Calculations on PaPuMoO6 (space group P-31c) with r²SCAN+U yield a d_NN(Mo–O) of 2.12 angstrom, a d_NN(Pa–O) of 2.19 angstrom and a d_NN(Pu–O) of 2.28 angstrom.